A neutral vacant selenium site (site 2 of 2) in monoclinic Sc$_6$SiAs$_2$Se$_3$ (C2/m, #12) (36-atom cell) was studied in r2SCAN, where its mean outward shift of the defect site's first shell of neighbours equals 0.022 Å and its largest shift of a host atom equals 0.040 Å. Within r2SCAN-L, magnesium replacing tantalum in 2H-tantalum disulphide (1 in 8) (remark: doubtful: the cells may differ in a second way, such as a distortion that only some of them made, so their differences needn't come from the stated change) is found to have a density of states within about 0.4 eV of the Fermi level of 0.528 states/eV per atom. ZrAuIn (F-43m) was studied in r2SCAN, where its volume equals 22.5 Å³ per atom. Within r2SCAN+rVV10, a neutral In vacancy in Ni5InP (P4/mmm) (28-atom cell, from the pure elements) is found to have a formation energy of 3.36 eV.